Calculated properties

Cl$_4$O$_4$Sc$_3$V (#42) by r2SCAN+D3(BJ) → lowest optical phonon at the zone centre (negative if imaginary) 79.09 cm⁻¹
Pb4S2SeTe (Cm) by HSE12s+SOC → calculated smallest direct gap 0.205 eV